Compound & Symmetry & System & Functional & Remark & Result & measured \\
\hline
Pt$_2$ZnGa$_2$ & - & (100)-oriented slab, thickness ≈ 14 Å, indices referred to the ordered cell, Al substituted for the outermost Ga & DFT-PBEsol & - & work function φ 4.82 eV & - \\
ZnSe & R3m, no. 160 & (11$\bar{2}$0) surface, thickness t = 4.0 Å & optB88-vdW & - & computed minimum direct band gap 3.001 eV & bulk ZnSe (zincblende, F-43m): band gap = 2.67 eV \\
C$_7$NH$_3$S & P1, no. 1 & - & r2SCAN+D3(BJ) & doubtful: two programs disagree under rVV10 & a-axis lattice constant 3.782 Å & - \\
NbCoNiAl & F$\bar{4}$3m, no. 216 & (1 1 0) surface, thickness t = 10.4 Å & DFT-PBEsol & - & electronic density of states near the Fermi level (within about 0.2 eV) 0.924 states/eV per atom; spin polarisation near the Fermi level -5.97 %; largest atomic spin magnetic moment 0.513 μB & - \\
InSiTe$_3$ & C2/m, no. 12 & freestanding sheet, 2 monolayers & r2SCAN+D3(BJ) & - & cleavage energy 0.28 J/m² & - \\
In$_5$AlAs$_6$ & P31m, no. 157 & neutral In monovacancy (V$_{In}$) (site 1 of 2), supercell of 36 atoms & hybrid DFT (HSE06) & - & computed highest occupied to lowest unoccupied eigenvalue gap 0.000 eV & - \\
Nb$_5$In$_2$ & C2/m, no. 12 & (1 0 0) surface, thickness t = 14.9 Å & DFT (r2SCAN) & - & work function φ 3.69 eV & - \\
AgCrO3F & C2/m & P substituting for O (1-fold site), 1 in 12 & DD-RSH-CAM & - & total spin magnetic moment of the cell 1 μB & - \\